Calculated properties

Formula, Space group, System, Method, DOS near EF (about ±0.2 eV) [states/eV per atom], Degree of spin polarisation around EF [%], Maximum atom-resolved spin moment [Bohr magnetons]
NbV2MoS6, #146, (0001) in-plane biaxial strain of +1%, PBE, 0.614, 18.70, 0.869